DFT results

GGA-PBEsol run on monolayer SiGeSeTe in the SnS structure (Si, Te above, Ge, Se below), homogeneous switching at fixed cell (remark: not checked against measurements) finished: switching barrier = 20.15 meV per 4-atom cell
r2SCAN+rVV10 run on monolayer SnGeSeTe in the SnS structure (Ge, Te above, Sn, Se below), homogeneous switching at fixed cell (remark: not checked against measurements) finished: switching barrier = 85.46 meV per 4-atom cell